Relaxed structures from a DFT study of interstitial O near the interface of HfO2 on Si(001)

They can include metastable forms and reference structures, such as a clean host or a free molecule. Learned potentials proposed many of the starting structures, and made any amorphous part.

A periodic cell (H4Hf39O91Si104, charge -2), relaxed in r2SCAN:
238
Lattice="10.8885 0 0 0 10.8885 0 -0.3885 -0.5417 31.6355" pbc="T T T"
O 1.22 9.261 0.218
O 1.198 4.133 0.273
Si 7.549 8.377 0.313
Si 0.171 10.507 0.399
Si 5.265 10.634 0.382
O 8.143 0.511 0.481
Si 2.43 3.081 0.567
Si 7.37 3.285 0.641
Si 5.771 5.042 0.726
Si 0.005 5.191 0.686
Si 2.325 8.174 0.751
Si 8.927 10.076 1.239
Si 6.84 1.171 1.477
Si 1.264 1.301 1.702
Si 9.263 4.019 1.876
Si 6.716 6.807 1.908
Si 3.869 9.488 1.904
Si 3.984 4.094 1.966
Si 1.091 6.732 2.071
Si 5.312 2.525 3.111
Si 10.69 2.583 3.116
Si 10.501 8.241 3.085
Si 7.93 -0.051 3.22
Si 2.532 -0.004 3.231
Si 5.268 8.116 3.226
Si 2.575 5.41 3.288
Si 8.057 5.455 3.303
Si 9.348 1.275 4.547
Si 1.172 3.977 4.53
Si 6.602 3.992 4.501
Si 1.109 9.444 4.489
Si 3.925 1.328 4.58
Si 3.912 6.775 4.625
Si 9.435 6.813 4.608
Si 6.63 9.46 4.592
Si 5.269 -0.053 5.932
Si 10.708 -0.075 5.909
Si 2.536 2.651 5.928
Si 7.998 2.676 5.889
Si 5.288 5.366 5.918
Si 10.741 5.375 5.918
Si 8.001 8.104 5.944
Si 2.515 8.156 5.908
Si 1.169 1.297 7.275
Si 6.644 1.311 7.281
Si 3.899 4.03 7.288
Si 9.363 4.025 7.263
Si 1.202 6.748 7.288
Si 6.635 6.747 7.281
Si 3.9 9.477 7.277
Si 9.345 9.479 7.302
Si 2.546 -0.048 8.622
Si 5.274 2.667 8.645
Si 10.713 2.671 8.633
Si 8.014 5.396 8.616
Si 5.261 8.108 8.629
Si 10.711 8.106 8.648
Si 7.991 -0.048 8.668
Si 2.56 5.398 8.669
Si 3.889 1.3 10
Si 9.368 1.327 10.006
Si 1.182 4.02 10.02
Si 6.657 4.055 9.974
Si 9.356 6.734 10.015
Si 3.938 6.754 10.027
Si 1.209 9.476 9.986
Si 6.603 9.465 10.01
Si -0.129 -0.03 11.337
Si 8.022 2.726 11.34
Si 5.231 -0.058 11.372
Si 2.546 2.657 11.386
Si 5.308 5.378 11.373
Si 10.727 5.389 11.395
Si 2.567 8.129 11.359
Si 7.95 8.069 11.356
Si 6.587 1.405 12.622
Si 9.357 9.475 12.586
Si 3.939 4.015 12.721
Si 1.245 6.752 12.72
Si 1.199 1.305 12.789
Si 9.369 4.041 12.787
Si 6.628 6.71 12.802
Si 3.886 9.466 12.784
Si 7.993 0.028 13.809
Si 10.695 8.132 13.957
Si 5.278 2.68 14.127
Si 2.651 5.399 14.092
Si 5.226 8.068 14.14
Si 2.549 -0.047 14.191
Si -0.119 2.71 14.165
Si 8.004 5.354 14.202
Si 6.691 9.577 15.153
Si 9.249 1.303 15.301
Si 9.476 6.75 15.413
Si 1.126 9.404 15.433
Si 1.318 4.078 15.515
Si 3.972 1.289 15.561
Si 6.602 4.008 15.605
Si 3.929 6.708 15.639
Si 8.124 8.329 16.437
Si 10.335 10.588 16.563
Si 5.564 -0.026 16.746
Si 0.346 5.851 16.72
Si 1.991 7.603 16.662
Si 7.693 2.28 16.784
Si 2.922 2.95 16.884
Si 5.152 5.192 17.107
O 9.188 9.473 17.206
O 6.648 1.095 17.329
O 6.99 7.636 17.334
O 4.04 4.003 17.573
O 10.593 0.417 18.025
H 8.392 2.826 17.975
O 5.015 9.882 17.96
H 2.172 8.029 18.069
O -0.005 5.41 18.235
O 2.347 2.312 18.273
O 5.739 5.748 18.534
Hf 5.986 7.999 19.037
Hf 9.232 10.231 19.318
O 7.729 8.978 19.402
Hf 1.003 1.4 19.462
O 1.687 10.298 19.538
O 3.923 7.896 19.576
Hf 3.695 10.008 19.707
O 10.58 2.84 19.774
O 8.094 0.905 19.885
O 4.343 1.073 19.918
O 8.592 6.147 19.851
O 5.99 3.017 20.042
Hf 10.129 4.859 19.982
Hf 3.952 3.181 20.208
O 10.124 8.748 20.315
O 2.497 4.573 20.475
Hf 6.848 4.959 20.456
O 5.511 9.738 20.616
O 8.52 3.776 20.667
O 6.533 7.128 20.744
O 10.497 0.381 20.785
Hf 6.256 0.915 20.781
O 2.097 1.984 21.058
O 4.832 5.07 21.053
Hf 3.354 6.63 21.144
Hf 8.393 7.857 21.186
Hf 9.225 2.009 21.393
O 0.369 5.293 21.546
Hf 0.877 9.591 21.481
O 1.541 7.658 21.567
O 2.972 10.076 21.63
O 7.666 9.894 21.877
O 7.333 1.94 22.2
O 4.051 2.902 22.233
Hf 1.688 3.829 22.29
O 4.447 7.68 22.326
O 9.166 6.366 22.423
O -0.206 2.845 22.549
O 6.927 4.952 22.498
O 5.255 0.483 22.63
Hf 3.213 0.88 22.746
Hf 5.723 9.133 22.764
O 3.049 5.451 22.933
O 10.227 8.759 22.871
Hf 0.193 6.781 23.01
O 1.106 -0.202 23.239
Hf 5.034 4.556 23.228
O 7.443 7.973 23.246
O 9.251 0.785 23.409
O 2.062 2.288 23.68
Hf 8.646 9.77 23.729
Hf 7.878 6.01 24.04
Hf 0.232 1.512 24.098
Hf 6.823 1.509 24.133
O 0.885 5.058 24.067
O 1.676 7.749 24.321
O 5.969 3.248 24.38
O 6.706 10.376 24.4
O 3.338 -0.214 24.48
O 5.78 6.005 24.512
O 5 8.62 24.738
O 9.969 6.674 24.846
Hf 2.636 6.016 24.976
O 3.707 4.279 25.102
O 8.58 4.435 25.254
Hf 1.677 9.6 25.254
O 0.284 2.897 25.542
O 5.18 1.345 25.632
O 8.853 9.637 25.717
O 0.76 0.438 25.778
O 8.018 1.537 25.792
Hf 10.564 4.844 25.803
O 7.698 7.069 25.84
Hf 4.79 10.289 25.917
Hf 5.719 7.281 26.093
Hf 4.442 3.026 26.42
O 3.707 6.884 26.46
O 1.461 5.71 26.576
Hf 9.456 7.799 26.588
O 0.372 8.752 26.659
O 3.055 9.535 26.76
Hf 7.879 3.288 26.932
O 6.022 4.161 26.919
O 6.212 9.175 27.047
O 2.581 2.712 27.347
Hf 8.048 -0.146 27.364
Hf 0.539 1.867 27.365
O 9.864 3.445 27.389
O 9.947 6.041 27.541
O 9.852 0.56 27.844
O 4.553 0.301 27.969
O 7.162 1.676 28.089
O 6.143 6.708 28.088
Hf 2.513 6.75 28.179
O 8.98 8.949 28.216
O 1.492 0.272 28.488
O 3.78 5.245 28.578
Hf -0.027 9.774 28.68
O 4.812 2.922 28.809
O 7.889 4.334 28.774
Hf 3.12 9.974 28.826
Hf 5.924 4.879 28.93
O 4.183 8.24 29.033
O 1.609 8.516 28.99
O 0.623 3.015 29.096
Hf 10.236 4.69 29.063
Hf 2.6 3.632 29.178
O 1.335 5.415 29.211
Hf 6.208 8.429 29.197
O 6.913 10.36 29.178
Hf 5.702 1.133 29.352
O 7.407 7.311 30.416
O 4.305 -0.181 30.544
O 10.407 10.355 30.48
O 2.817 2.433 30.763
H 7.223 2.564 30.763
O 5.266 4.959 30.796
O 9.854 5.171 30.927
H 2.599 6.992 31.209
O 5.8 8.8 31.424

A periodic cell (H4Hf39O91Si104, charge -1, net moment 1 μB), relaxed in r2SCAN:
238
Lattice="10.8885 0 0 0 10.8885 0 -0.3885 -0.5417 31.6355" pbc="T T T"
O 1.146 9.296 0.239
O 1.157 4.126 0.28
Si 0.343 10.717 0.274
Si 7.493 8.306 0.424
Si 5.278 10.679 0.425
Si 2.426 3.122 0.566
Si 5.8 4.927 0.743
Si 10.838 5.17 0.659
Si 2.283 8.221 0.726
Si 7.396 3.122 0.783
O 9.764 10.525 0.922
Si 1.334 1.367 1.729
Si 6.444 1.292 1.876
Si 9.264 4.003 1.931
Si 6.603 6.737 1.946
Si 9.028 9.401 1.86
Si 3.85 9.484 1.901
Si 3.938 4.14 1.969
Si 1.071 6.726 2.01
Si 2.531 0.007 3.237
Si 10.683 2.569 3.151
Si 10.551 8.143 3.228
Si 5.147 2.647 3.308
Si 2.516 5.431 3.322
Si 8.01 5.445 3.32
Si 5.188 8.088 3.263
Si 7.81 10.817 3.269
Si 1.091 9.517 4.548
Si 9.287 1.274 4.559
Si 1.121 3.987 4.567
Si 6.579 4.041 4.6
Si 3.828 1.311 4.692
Si 3.834 6.786 4.679
Si 9.321 6.791 4.694
Si 6.51 9.463 4.65
Si 7.959 2.671 5.935
Si 5.196 -0.053 6.016
Si 10.634 -0.049 5.956
Si 2.462 2.685 5.997
Si 5.218 5.398 5.983
Si 10.7 5.384 5.965
Si 7.92 8.141 5.996
Si 2.45 8.164 5.96
Si 1.102 1.315 7.329
Si 6.598 1.316 7.332
Si 3.851 4.042 7.35
Si 9.314 4.036 7.305
Si 1.147 6.759 7.344
Si 6.577 6.769 7.339
Si 3.824 9.485 7.345
Si 9.294 9.488 7.352
Si 2.481 -0.031 8.671
Si 7.946 -0.036 8.711
Si 5.231 2.677 8.688
Si 10.66 2.692 8.681
Si 2.514 5.414 8.716
Si 7.967 5.413 8.65
Si 5.202 8.122 8.679
Si 10.659 8.117 8.693
Si 3.841 1.313 10.038
Si 6.614 4.071 10.009
Si 1.156 9.488 10.031
Si 9.319 1.341 10.051
Si 1.137 4.037 10.062
Si 9.311 6.744 10.056
Si 3.891 6.766 10.076
Si 6.556 9.481 10.051
Si 5.187 -0.039 11.398
Si 10.714 -0.014 11.365
Si 2.507 2.673 11.414
Si 7.979 2.746 11.368
Si 5.27 5.391 11.401
Si 10.69 5.407 11.425
Si 2.523 8.144 11.391
Si 7.907 8.083 11.38
Si 6.543 1.425 12.643
Si 9.318 9.486 12.61
Si 3.908 4.022 12.745
Si 1.162 1.318 12.812
Si 9.337 4.055 12.812
Si 6.594 6.723 12.826
Si 1.218 6.756 12.753
Si 3.851 9.481 12.809
Si 7.961 0.049 13.804
Si 10.665 8.142 13.956
Si 5.245 2.691 14.14
Si 2.631 5.408 14.104
Si 2.517 -0.029 14.2
Si -0.147 2.727 14.179
Si 7.975 5.371 14.213
Si 5.195 8.083 14.151
Si 6.664 9.599 15.15
Si 9.213 1.321 15.302
Si 9.455 6.765 15.415
Si 1.095 9.416 15.426
Si 1.299 4.093 15.528
Si 3.945 1.3 15.575
Si 6.576 4.019 15.607
Si 3.908 6.718 15.65
Si 8.107 8.351 16.416
Si 10.314 -0.282 16.541
Si 5.548 -0.011 16.743
Si 0.329 5.873 16.711
Si 1.968 7.621 16.654
Si 7.665 2.294 16.784
Si 2.912 2.972 16.891
Si 5.142 5.206 17.105
O 9.168 9.494 17.2
O 6.62 1.112 17.344
O 6.984 7.652 17.328
O 4.035 4.017 17.601
O 10.594 0.428 18.011
H 8.367 2.845 17.97
O 5.011 9.887 17.963
H 2.151 8.059 18.057
O -0.017 5.424 18.23
O 2.366 2.338 18.303
O 5.746 5.758 18.534
Hf 5.986 8.009 19.02
Hf 9.234 10.233 19.295
Hf 0.996 1.4 19.443
O 7.727 8.984 19.405
O 1.685 10.302 19.532
O 3.921 7.899 19.571
Hf 3.691 10.006 19.687
O 10.58 2.845 19.775
O 8.587 6.158 19.846
O 8.095 0.903 19.88
O 4.33 1.074 19.926
O 5.979 3.02 20.021
Hf 10.126 4.866 19.965
Hf 3.938 3.183 20.152
O 10.126 8.751 20.3
Hf 6.839 4.969 20.424
O 2.494 4.577 20.467
O 8.51 3.781 20.639
O 5.506 9.748 20.614
O 6.528 7.141 20.744
O 10.497 0.384 20.777
Hf 6.252 0.93 20.758
O 4.829 5.076 21.035
O 2.092 1.984 21.051
Hf 3.355 6.631 21.121
Hf 8.395 7.855 21.164
Hf 9.224 2.02 21.366
O 0.368 5.287 21.539
Hf 0.877 9.592 21.458
O 1.537 7.657 21.558
O 2.971 10.077 21.619
O 7.655 9.892 21.883
O 7.33 1.958 22.18
O 4.055 2.904 22.206
Hf 1.692 3.821 22.268
O 4.437 7.682 22.322
O 9.168 6.362 22.415
O -0.204 2.841 22.542
O 6.922 4.95 22.482
O 5.271 0.494 22.626
Hf 3.227 0.888 22.709
Hf 5.725 9.124 22.734
O 3.056 5.454 22.918
O 10.22 8.754 22.858
Hf 0.194 6.78 22.988
O 1.109 -0.225 23.239
Hf 5.031 4.546 23.195
O 7.442 7.967 23.245
O 9.241 0.781 23.401
O 2.071 2.272 23.665
Hf 8.648 9.762 23.711
Hf 7.867 6.01 24.01
Hf 0.236 1.497 24.065
Hf 6.816 1.502 24.094
O 0.899 5.063 24.058
O 1.69 7.749 24.314
O 5.97 3.248 24.392
O 6.695 10.37 24.414
O 3.366 -0.24 24.456
O 5.774 5.992 24.51
O 5.02 8.583 24.745
O 9.98 6.676 24.838
Hf 2.652 6.02 24.944
O 3.697 4.27 25.062
O 8.587 4.43 25.222
Hf 1.717 9.605 25.217
O 0.289 2.888 25.512
O 5.177 1.336 25.6
O 8.868 9.625 25.709
O 0.782 0.427 25.755
O 8.013 1.53 25.774
Hf 10.565 4.835 25.768
O 7.704 7.046 25.84
Hf 4.84 10.271 25.876
Hf 5.73 7.256 26.096
Hf 4.455 3.027 26.357
O 3.721 6.835 26.482
O 1.463 5.698 26.556
Hf 9.457 7.787 26.565
O 0.398 8.737 26.658
O 3.11 9.493 26.746
Hf 7.873 3.29 26.875
O 6.011 4.182 26.908
O 6.269 9.183 27.058
Hf 8.068 -0.138 27.335
Hf 0.565 1.866 27.319
O 2.594 2.737 27.312
O 9.852 3.426 27.355
O 9.946 6.024 27.524
O 9.883 0.55 27.796
O 4.584 0.305 27.935
O 7.175 1.691 28.061
Hf 2.444 6.703 28.135
O 6.185 6.717 28.116
O 9.011 8.944 28.221
O 1.558 0.266 28.397
Hf 0.034 9.777 28.581
O 3.763 5.292 28.674
O 4.802 2.939 28.792
O 7.89 4.315 28.76
Hf 3.179 9.957 28.777
Hf 5.928 4.875 28.91
Hf 10.192 4.653 29.026
O 1.679 8.502 28.974
O 0.62 2.997 29.067
Hf 2.593 3.631 29.149
O 6.973 -0.484 29.213
O 1.292 5.393 29.191
O 4.34 8.354 29.16
Hf 6.328 8.455 29.195
Hf 5.701 1.155 29.292
O -0.277 -0.365 30.374
O 7.421 7.323 30.528
O 4.394 -0.083 30.608
O 2.814 2.476 30.772
O 5.389 4.84 30.821
H 7.204 2.239 30.931
O 9.795 5.127 30.906
H 2.545 7.028 31.189
O 5.965 8.954 31.567

A periodic cell (H4Hf39O91Si104, charge -1, net moment 1 μB), relaxed in r2SCAN:
238
Lattice="10.8885 0 0 0 10.8885 0 -0.3885 -0.5417 31.6355" pbc="T T T"
O 1.27 9.27 0.21
O 1.199 4.136 0.287
Si 7.548 8.371 0.294
Si 0.195 10.49 0.377
Si 5.285 10.645 0.364
Si 2.425 3.073 0.548
O 8.251 0.533 0.559
Si 7.386 3.287 0.641
Si 5.781 5.037 0.714
Si -0.007 5.183 0.669
Si 2.374 8.185 0.735
Si 8.961 10.032 1.259
Si 6.898 1.152 1.459
Si 1.257 1.302 1.689
Si 9.269 4.019 1.887
Si 3.998 4.073 1.947
Si 6.713 6.809 1.9
Si 3.899 9.502 1.905
Si 1.115 6.733 2.022
Si 10.69 2.576 3.118
Si 2.551 0.016 3.213
Si 5.338 2.556 3.164
Si 5.273 8.113 3.23
Si 10.601 8.201 3.195
Si 2.58 5.394 3.293
Si 8.061 5.466 3.294
Si 7.941 10.79 3.274
Si 1.166 3.973 4.53
Si 6.63 4.019 4.531
Si 1.159 9.498 4.532
Si 3.937 1.327 4.59
Si 9.354 1.275 4.562
Si 3.912 6.773 4.623
Si 9.406 6.807 4.643
Si 6.614 9.441 4.628
Si 10.714 -0.057 5.94
Si 2.542 2.665 5.934
Si 8.008 2.678 5.908
Si 5.285 5.378 5.935
Si 10.752 5.376 5.93
Si 2.531 8.15 5.929
Si 5.268 -0.052 5.956
Si 7.996 8.112 5.982
Si 1.183 1.31 7.293
Si 6.648 1.315 7.296
Si 3.903 4.035 7.302
Si 9.371 4.03 7.278
Si 6.635 6.746 7.308
Si 1.206 6.752 7.303
Si 3.905 9.479 7.301
Si 9.354 9.485 7.324
Si 2.549 -0.044 8.64
Si 10.724 2.68 8.649
Si 8.019 5.396 8.633
Si 7.995 -0.042 8.684
Si 5.277 2.671 8.659
Si 2.564 5.401 8.684
Si 5.266 8.112 8.651
Si 10.717 8.108 8.665
Si 3.892 1.305 10.014
Si 9.373 1.334 10.019
Si 1.187 4.028 10.036
Si 6.66 4.058 9.988
Si 9.359 6.737 10.029
Si 3.939 6.758 10.042
Si 1.212 9.481 10
Si 6.608 9.471 10.027
Si -0.126 -0.025 11.348
Si 5.233 -0.053 11.385
Si 2.55 2.662 11.399
Si 8.025 2.73 11.352
Si 5.311 5.381 11.384
Si 10.729 5.394 11.409
Si 2.569 8.134 11.372
Si 7.953 8.073 11.368
Si 6.589 1.41 12.631
Si 9.36 9.479 12.595
Si 3.942 4.019 12.731
Si 1.247 6.756 12.731
Si 1.201 1.309 12.799
Si 9.371 4.045 12.798
Si 6.63 6.714 12.812
Si 3.888 9.47 12.795
Si 7.994 0.031 13.815
Si 10.697 8.136 13.966
Si 5.281 2.684 14.136
Si 2.653 5.403 14.1
Si 5.227 8.072 14.148
Si 2.55 -0.043 14.199
Si -0.118 2.713 14.172
Si 8.005 5.357 14.211
Si 6.691 9.582 15.157
Si 9.248 1.308 15.306
Si 9.476 6.755 15.418
Si 1.128 9.408 15.439
Si 1.318 4.082 15.519
Si 3.972 1.294 15.567
Si 6.604 4.012 15.612
Si 3.929 6.713 15.645
Si 8.121 8.332 16.44
Si 10.333 10.591 16.563
Si 5.564 -0.022 16.749
Si 0.346 5.855 16.722
Si 1.991 7.606 16.668
Si 7.694 2.283 16.792
Si 2.92 2.955 16.889
Si 5.152 5.196 17.109
O 9.186 9.476 17.203
O 6.648 1.098 17.332
O 6.983 7.637 17.328
O 4.039 4.008 17.574
O 10.587 0.423 18.023
H 8.394 2.828 17.981
O 5.01 9.884 17.957
H 2.168 8.031 18.074
O -0.006 5.41 18.233
O 2.35 2.317 18.279
O 5.739 5.751 18.535
Hf 5.982 8 19.035
Hf 9.227 10.234 19.314
O 7.724 8.979 19.396
Hf 0.996 1.401 19.46
O 1.68 10.298 19.531
O 3.918 7.896 19.569
Hf 3.686 10.006 19.7
O 10.574 2.841 19.773
O 8.583 6.147 19.841
O 8.088 0.907 19.882
O 4.334 1.071 19.916
O 5.983 3.017 20.03
Hf 10.12 4.859 19.977
Hf 3.944 3.18 20.194
O 10.121 8.747 20.303
Hf 6.841 4.959 20.448
O 2.49 4.57 20.468
O 5.504 9.737 20.61
O 8.511 3.776 20.661
O 6.528 7.13 20.745
O 10.491 0.381 20.781
Hf 6.248 0.917 20.773
O 4.825 5.069 21.045
O 2.09 1.98 21.057
Hf 3.345 6.627 21.132
Hf 8.392 7.855 21.176
Hf 9.216 2.01 21.388
O 0.364 5.289 21.539
Hf 0.869 9.589 21.472
O 1.532 7.656 21.559
O 2.962 10.075 21.624
O 7.659 9.891 21.869
O 7.321 1.944 22.193
O 4.047 2.898 22.223
Hf 1.681 3.825 22.282
O 4.436 7.678 22.317
O 9.158 6.357 22.411
O -0.212 2.843 22.546
O 6.918 4.941 22.493
O 5.25 0.48 22.626
Hf 3.208 0.879 22.735
Hf 5.719 9.125 22.746
O 3.042 5.452 22.922
O 10.212 8.751 22.856
Hf 0.183 6.778 22.997
O 1.092 -0.214 23.241
Hf 5.022 4.55 23.214
O 7.438 7.969 23.239
O 9.241 0.785 23.4
O 2.056 2.281 23.675
Hf 8.639 9.768 23.717
Hf 7.868 6.007 24.024
Hf 0.224 1.507 24.087
Hf 6.809 1.503 24.119
O 0.88 5.057 24.059
O 1.664 7.75 24.314
O 5.946 3.242 24.39
O 6.699 10.371 24.395
O 3.326 -0.222 24.473
O 5.769 5.999 24.501
O 4.993 8.611 24.728
O 9.961 6.671 24.836
Hf 2.628 6.02 24.959
O 3.69 4.279 25.081
O 8.573 4.431 25.241
Hf 1.668 9.601 25.241
O 0.276 2.893 25.533
O 5.171 1.332 25.618
O 8.852 9.634 25.707
O 0.75 0.434 25.776
O 8.01 1.534 25.781
Hf 10.557 4.84 25.787
O 7.688 7.062 25.83
Hf 4.783 10.279 25.898
Hf 5.71 7.272 26.076
Hf 4.438 3.025 26.381
O 3.7 6.875 26.454
O 1.453 5.708 26.565
Hf 9.442 7.792 26.572
O 0.364 8.747 26.664
O 3.049 9.524 26.754
Hf 7.869 3.288 26.907
O 6.007 4.162 26.908
O 6.211 9.174 27.041
Hf 8.041 -0.146 27.346
O 2.576 2.713 27.329
Hf 0.531 1.863 27.352
O 9.851 3.437 27.379
O 9.936 6.034 27.528
O 9.844 0.554 27.839
O 4.539 0.302 27.951
O 7.148 1.678 28.069
O 6.141 6.704 28.074
Hf 2.487 6.742 28.157
O 8.964 8.943 28.205
O 1.482 0.266 28.485
O 3.766 5.258 28.59
Hf -0.034 9.762 28.651
O 4.8 2.931 28.807
O 7.878 4.329 28.764
Hf 3.113 9.966 28.808
Hf 5.915 4.878 28.91
Hf 10.217 4.682 29.042
O 4.202 8.259 29.043
O 1.611 8.508 28.987
O 0.614 3.013 29.087
Hf 2.592 3.633 29.153
O 1.315 5.412 29.2
Hf 6.221 8.432 29.165
O 6.909 10.369 29.18
Hf 5.681 1.137 29.312
O 7.415 7.309 30.407
O 10.391 10.319 30.471
O 4.309 -0.161 30.55
O 2.809 2.436 30.751
H 7.265 2.557 30.776
O 5.281 4.955 30.793
O 9.834 5.155 30.92
H 2.651 6.986 31.208
O 5.826 8.817 31.426

A periodic cell (H4Hf39O91Si104), relaxed in r2SCAN:
238
Lattice="10.8885 0 0 0 10.8885 0 -0.3885 -0.5417 31.6355" pbc="T T T"
O 1.411 9.353 0.149
O 1.152 4.112 0.262
Si 7.613 8.453 0.399
Si 0.208 10.444 0.409
Si 5.242 10.739 0.354
Si 2.401 3.082 0.541
Si 7.385 3.406 0.551
Si 10.852 5.174 0.649
Si 5.768 5.141 0.657
Si 2.436 8.198 0.692
Si 6.307 1.608 1.544
Si 1.244 1.308 1.677
Si 9.437 9.353 1.708
Si 9.256 4.016 1.899
Si 3.96 4.176 1.896
Si 6.691 6.858 1.91
Si 3.935 9.501 1.904
Si 1.179 6.708 1.958
O 7.522 0.706 2.141
Si 10.707 2.586 3.128
Si 2.55 0.011 3.184
Si 10.7 8.071 3.228
Si 5.184 2.733 3.251
Si 2.598 5.442 3.29
Si 8.045 5.483 3.278
Si 5.296 8.151 3.265
Si 8.263 10.667 3.25
Si 1.195 3.994 4.519
Si 1.189 9.497 4.538
Si 3.905 1.314 4.603
Si 9.448 1.269 4.617
Si 6.651 4.057 4.563
Si 3.938 6.798 4.64
Si 6.711 9.479 4.588
Si 9.401 6.766 4.666
Si 5.324 -0.035 5.92
Si 2.549 2.678 5.944
Si 8.027 2.665 5.902
Si 10.777 5.368 5.939
Si 2.55 8.155 5.942
Si 10.775 -0.066 5.986
Si 5.3 5.401 5.962
Si 8.024 8.126 5.986
Si 1.223 1.317 7.324
Si 6.664 1.325 7.301
Si 3.919 4.042 7.313
Si 9.387 4.024 7.276
Si 1.22 6.757 7.314
Si 6.661 6.764 7.319
Si 3.944 9.499 7.279
Si 9.382 9.484 7.34
Si 2.597 -0.037 8.648
Si 8.041 5.401 8.634
Si 8.012 -0.038 8.685
Si 5.295 2.679 8.666
Si 10.738 2.682 8.657
Si 2.577 5.406 8.692
Si 5.282 8.125 8.651
Si 10.737 8.109 8.682
Si 3.919 1.313 10.03
Si 9.386 1.337 10.025
Si 1.199 4.032 10.044
Si 6.678 4.067 9.991
Si 9.376 6.738 10.039
Si 3.955 6.767 10.043
Si 1.24 9.488 10.001
Si 6.624 9.479 10.032
Si -0.108 -0.021 11.347
Si 5.253 -0.048 11.397
Si 2.563 2.666 11.405
Si 8.037 2.734 11.357
Si 5.324 5.389 11.385
Si 10.743 5.396 11.419
Si 2.584 8.138 11.378
Si 7.965 8.075 11.371
Si 6.603 1.416 12.641
Si 9.374 9.483 12.594
Si 3.954 4.026 12.734
Si 1.26 6.761 12.737
Si 1.212 1.313 12.803
Si 9.382 4.047 12.804
Si 6.64 6.719 12.817
Si 3.901 9.475 12.801
Si 8.007 0.033 13.819
Si 10.706 8.14 13.968
Si 5.288 2.688 14.142
Si 2.663 5.405 14.105
Si 2.559 -0.04 14.203
Si -0.11 2.715 14.177
Si 8.011 5.359 14.215
Si 5.236 8.074 14.153
Si 6.697 9.586 15.16
Si 9.254 1.312 15.31
Si 9.481 6.759 15.418
Si 1.134 9.412 15.441
Si 1.323 4.085 15.523
Si 3.975 1.299 15.573
Si 6.608 4.015 15.618
Si 3.935 6.717 15.648
Si 8.123 8.334 16.442
Si 10.337 10.593 16.565
Si 0.348 5.86 16.722
Si 1.995 7.611 16.669
Si 5.565 -0.02 16.755
Si 7.697 2.284 16.797
Si 2.92 2.957 16.897
Si 5.152 5.197 17.111
O 9.19 9.477 17.206
O 6.651 1.098 17.336
O 6.985 7.64 17.332
O 4.038 4.013 17.58
O 10.585 0.43 18.024
H 8.399 2.827 17.985
O 5.006 9.886 17.963
H 2.171 8.04 18.073
O -0.012 5.415 18.232
O 2.35 2.324 18.292
O 5.736 5.756 18.537
Hf 5.969 8.005 19.03
Hf 9.219 10.239 19.309
O 7.708 8.991 19.4
Hf 0.985 1.403 19.462
O 1.664 10.299 19.539
O 3.903 7.894 19.573
Hf 3.669 10.005 19.703
O 10.566 2.846 19.783
O 8.57 6.159 19.841
O 8.076 0.909 19.879
O 4.32 1.068 19.923
O 5.965 3.02 20.025
Hf 10.105 4.867 19.97
Hf 3.93 3.176 20.195
O 10.106 8.751 20.302
Hf 6.821 4.965 20.438
O 2.47 4.564 20.476
O 5.481 9.735 20.618
O 8.494 3.783 20.652
O 6.509 7.138 20.744
O 10.476 0.385 20.783
Hf 6.237 0.908 20.767
O 4.805 5.068 21.045
O 2.076 1.976 21.068
Hf 3.327 6.626 21.131
Hf 8.375 7.86 21.169
Hf 9.199 2.018 21.38
O 0.34 5.29 21.541
Hf 0.85 9.589 21.476
O 1.512 7.656 21.573
O 2.943 10.079 21.632
O 7.624 9.909 21.877
O 7.299 1.953 22.178
O 4.038 2.891 22.232
Hf 1.654 3.82 22.279
O 4.412 7.677 22.322
O 9.131 6.359 22.411
O 6.893 4.957 22.486
O 5.235 0.482 22.637
O -0.234 2.84 22.556
Hf 3.191 0.883 22.738
Hf 5.693 9.125 22.742
O 3.024 5.445 22.925
O 10.178 8.749 22.85
Hf 0.153 6.778 22.996
Hf 5.01 4.54 23.212
O 7.41 7.976 23.238
O 1.06 -0.229 23.257
O 9.211 0.789 23.399
O 2.031 2.275 23.681
Hf 8.613 9.773 23.713
Hf 7.83 6.021 24.012
Hf 0.201 1.497 24.089
Hf 6.782 1.506 24.092
O 0.853 5.052 24.057
O 1.627 7.743 24.337
O 5.987 3.268 24.392
O 6.672 10.373 24.421
O 3.286 -0.232 24.484
O 5.719 6.008 24.504
O 4.962 8.615 24.737
O 9.927 6.668 24.836
Hf 2.607 6.006 24.939
O 3.656 4.251 25.08
O 8.535 4.435 25.222
Hf 1.644 9.592 25.259
O 0.243 2.876 25.547
O 5.116 1.358 25.573
O 8.854 9.636 25.705
O 0.71 0.415 25.794
O 7.987 1.528 25.77
Hf 10.508 4.819 25.769
O 7.644 7.067 25.827
Hf 4.767 10.297 25.882
Hf 5.666 7.278 26.076
Hf 4.367 3.011 26.399
O 1.404 5.681 26.542
O 3.655 6.858 26.462
Hf 9.4 7.787 26.567
O 0.335 8.724 26.724
O 3.042 9.499 26.764
Hf 7.789 3.301 26.856
O 5.926 4.189 26.897
O 6.221 9.22 27.038
Hf 7.996 -0.124 27.308
O 2.51 2.695 27.346
Hf 0.469 1.834 27.365
O 9.767 3.399 27.368
O 9.89 6.01 27.513
O 4.476 0.344 27.915
O 9.802 0.513 27.878
O 7.062 1.706 28.013
Hf 2.345 6.689 28.103
O 6.134 6.74 28.085
O 8.882 8.912 28.212
O 1.418 0.227 28.543
O 3.672 5.272 28.587
O 7.811 4.345 28.745
Hf -0.084 9.727 28.691
O 4.737 2.97 28.816
Hf 3.104 9.933 28.802
Hf 5.844 4.915 28.875
Hf 10.104 4.648 29.022
O 1.622 8.471 28.993
O 0.536 2.994 29.09
O 6.906 -0.439 29.197
Hf 2.512 3.634 29.153
O 1.215 5.387 29.188
O 4.346 8.395 29.178
Hf 6.332 8.485 29.153
Hf 5.606 1.167 29.271
O 4.274 -0.121 30.538
O 7.444 7.416 30.509
O 10.22 10.199 30.537
O 2.782 2.443 30.747
H 7.272 2.587 30.716
O 5.217 5.089 30.76
O 9.769 5.132 30.917
H 2.719 6.983 31.18
O 6.071 9.108 31.622
